DFT results

CsCl-type LiPd (Pm-3m), (110) surface, 4.2 Å film by GGA-PBEsol → mean nearest-neighbor separation 2.614 Å, distance between the top and bottom atomic planes of the slab 2.806 Å, minimum distance between any two atoms 2.614 Å
In3PSb2 (P3m1), (11-20) surface, 4.5 Å film by GGA-PBEsol → mean nearest-neighbor separation 2.640 Å, distance between the top and bottom atomic planes of the slab 3.133 Å, minimum distance between any two atoms 2.493 Å
Zr₂HfSnTe₈ (zirconium hafnium tin telluride) (P2/m), 2D slab, 1 layer by PBE+D3(BJ) → cleavage energy E$_{cl}$ 0.48 J/m2
bulk Janus 3R-MoSSe, 2D slab, 4-layer stack by PBE+D3(BJ) (remark: doubtful) → ionization potential 5.75 eV